VAsBr (Cmmm), at 2 GPa; HSE03; net magnetic moment μ: 0.11 μB/atom
TiTaCo6 (P4/mmm), +3.38% shear strain between [110] and [001]; PET-OMat-S (machine-learned potential); strain energy per atom: 6.620 meV/atom; tangential stress: 5.283 GPa
Ta2S5 (Pmmn); GGA-PBE; orientationally averaged effective hole mass (harmonic average): 1.101 m_0; structural energy difference relative to the Pmm2 form: -101.7 meV/atom
Ag2CuSn (Pmn21), -3.6% biaxial strain in the (001) plane; GGA-PBEsol; N(E) within ~0.2 eV of E_F: 0.257 states/eV per atom; strain energy per atom: 14.77 meV/atom; mean in-plane stress σ_∥ (positive = tensile): -3.465 GPa